Computed values

PBEsol gives trigonal Cu2GaInO4 in P-3m1 (remark: without LO-TO splitting) a maximum zone-center phonon frequency (no LO-TO splitting) of 724 cm⁻¹.